First-principles data

At the DD-r2SCANH level, stannite Cu2ZnSiS4 (I-42m) shows a calculated smallest direct gap of 2.632 eV and a median energy of the optical transitions of 7.204 eV. Experimentally, Cu2ZnSiS4 (wurtz-stannite, Pmn21) has a smallest direct gap of 3.48 eV (single crystal, E parallel to c, extrapolated to 0 K, piezoreflectance).